DFT results

Crystal & Case & Theory & Remark & Result \\
\hline
extra H atom at an interstitial site near the amorphous Al$_{2}$O$_{3}$/amorphous Si$_{3}$N$_{4}$ interface & 2.4 Å into the amorphous Si3N4 from interface 2, bonded to 1 N at charge +1, bonded to 1 Si at charge -1 & HISS & one site in one model; not converged with the cell's size; its depth differs with its charge; the same calculation in HSE06 missed its lab check & ε(+1/-1) − E$_{VBM}$, a-Si$_{3}$N$_{4}$ 3.01 eV \\
bixbyite indium(III) oxide & point defect As$_{\mathrm{O}}$, charge +2, spin 1/2, about C1 symmetry, nucleus: In with 5 O at 2.08 to 2.22 Å and 1 As at 2.70 Å, 2.7 Å from the atom with the most spin & r2SCAN on HSE06 geometries & this charge is never the stable one & e²Qq/h of ¹¹⁵In 133 MHz; integrated spin magnetization in the atom's Voronoi volume 0.027 electrons \\